Calculated properties

Within ωB97M-V/C-PCM//B3LYP-D4, the aqueous oxidation of the Ge-Si bond of GeH(SiH3)2-SiH3 (a cluster model of SiGe) by HO2⁻ (3 further explicit waters, etchant at 1 mol/L, multistep oxidation) (remark: this method missed its lab check; no saddle was found, so a constrained structure stands in for it) is found to have a ΔG‡(TS2) with respect to the separated reactants for Ge–Si bond scission at 25 °C of 1.0 kJ mol⁻¹.
the gas-phase reaction Si3H8 + NH3 → SiH(SiH3)2(NH2) + H2 was studied in transition-state theory on ωB97M-V//PBE0-D3(BJ) (remark: not checked against measurements; the barrier from the reactants' complex may be much higher), where its log10(k′/s⁻¹), with k′ the pseudo-first-order rate constant at 100 Pa co-reactant and 200 °C equals -14.9, its log10(k′/s⁻¹), with k′ the pseudo-first-order rate constant at 100 Pa co-reactant and 300 °C equals -11.8 and its log10(k′/s⁻¹), with k′ the pseudo-first-order rate constant at 100 Pa co-reactant and 400 °C equals -9.7.
The reaction H2(g) + Cl* → H* + HCl(g) (exchange with a surface group; the two bonds swap partners) at a surface Si atom on Si(001)-(2×1):Cl at an in-plane strain of −1.5% (2.29 nm² surface cell) was studied in transition-state theory on ωB97M-V//r2SCAN+rVV10 (remark: not checked against measurements), where its base-10 logarithm of the per-site rate (s⁻¹, per free site) of barrier crossing from the gas at 1 Torr and 400 °C equals -11.8, its base-10 logarithm of the per-site rate (s⁻¹, per free site) of barrier crossing from the gas at 1 Torr and 600 °C equals -8.1, its base-10 logarithm of the per-site rate (s⁻¹, per free site) of barrier crossing from the gas at 1 Torr and 800 °C equals -5.8 and its base-10 logarithm of the per-site rate (s⁻¹, per free site) of barrier crossing from the gas at 1 Torr and 1000 °C equals -4.2.
An O atom (bonded to 2 In and 2 Zn; 2.71 Å from the defect) at an O vacancy holding two H (charge 0; as two H on metals; the missing O was bonded to 2 In and 2 Zn; nearest metals Zn at 1.9 Å, Zn at 2.3 Å, In at 2.4 Å, In at 2.6 Å and Zn at 2.7 Å) in amorphous In-Zn oxide (In:Zn = 1:3) was studied in r2SCAN (remark: such values missed their lab check; a learned potential made the glass; includes a lasting rearrangement of the glass), where its NQCC C_Q for ¹⁷O equals -3.53 MHz and its η$_{Q}$ equals 0.89.